* hexagonal IrAl3 (P6_3/mmc), aluminum-site lead (PbAl) (3-fold site), 4.17% Pb doping: GGA-PBEsol cell parameter a 4.341 Å, unit-cell edge length c 7.710 Å, average distance from the dopant site to its 3 nearest neighbors 2.781 Å, change in average atomic volume 3.138 %
* monoclinic Ru3CoAgAl5 (Cm), ruthenium-site palladium (PdRu) (next to 1 Ag, 7 Al, 2 Co and 4 Ru), substituted fraction x = 1/9: r²SCAN cell parameter a 14.51 Å, unit cell dimension b 3.091 Å, unit-cell edge length c 6.411 Å, average distance from the dopant site to its 14 nearest neighbors 2.825 Å, change in average atomic volume 0.799 %
* orthorhombic YPdAs (Pnma): GGA-PBEsol cell parameter a 6.948 Å, unit cell dimension b 4.096 Å, unit-cell edge length c 7.842 Å, mass density 8.043 g/cm³, mean NN distance 2.695 Å, average distance between Pd and its 12 nearest neighbours 2.960 Å
* monoclinic magnesium molybdate (MgMoO4) (C2/c), oxygen-site nitrogen (NO) (2-fold site), substituted fraction x = 1/24: r2SCAN+D3(BJ) cell parameter a 6.312 Å, unit cell dimension b 12.00 Å, unit-cell edge length c 4.836 Å, mean distance between the dopant and the closest atom 1.813 Å, change in average atomic volume -0.122 %
* orthorhombic Ca2Ni4ZnP3 (C222), phosphorus-site sulfur (SP) (5-fold site), substituted fraction x = 1/9: r²SCAN cell parameter a 5.583 Å, unit cell dimension b 5.571 Å, unit-cell edge length c 9.356 Å, average distance from the dopant site to its 5 nearest neighbors 2.452 Å, change in average atomic volume 0.447 %
* chromium gallium carbide MAX phase (P6_3/mmc), gallium-site beryllium (BeGa), substituted fraction x = 1/8: r²SCAN cell parameter a 2.833 Å, unit-cell edge length c 12.36 Å, change in average atomic volume -1.268 %
* tetragonal HfTiNiSi2 (I-4m2): r²SCAN cell parameter a 3.805 Å, unit-cell edge length c 10.51 Å, mass density 7.445 g/cm³, mean NN distance 2.465 Å, shortest interatomic distance 2.287 Å
* A15 Nb3Al (Pm-3n), Cd substituting for Al, 25% Cd: r²SCAN cell parameter a 5.212 Å, average distance from the dopant site to its 12 nearest neighbors 2.988 Å, change in average atomic volume 1.598 %
* inverse Heusler Mn2CoAl (F-43m), Hf substituting for Al, 1 in 8: GGA-PBEsol (remark: doubtful) cell parameter a 5.685 Å, average distance from the dopant site to its 8 nearest neighbors 2.506 Å, change in average atomic volume 2.110 %
* tetragonal ZrNbGa (I4/mmm), gallium-site cadmium (CdGa), substituted fraction x = 1/10: r²SCAN cell parameter a 3.868 Å, unit-cell edge length c 15.31 Å, average distance from the dopant site to its 9 nearest neighbors 2.916 Å, change in average atomic volume 1.129 %
* trigonal niobium diboride (NbB2) (P-3m1), boron-site oxygen (OB), substituted fraction x = 1/36: r²SCAN cell parameter a 3.124 Å, unit-cell edge length c 3.302 Å, change in average atomic volume 0.904 %
* tetragonal Ta2MoGa2 (P4/mbm): r²SCAN cell parameter a 6.727 Å, unit-cell edge length c 3.532 Å, mass density 12.41 g/cm³, mean NN distance 2.535 Å, shortest interatomic distance 2.433 Å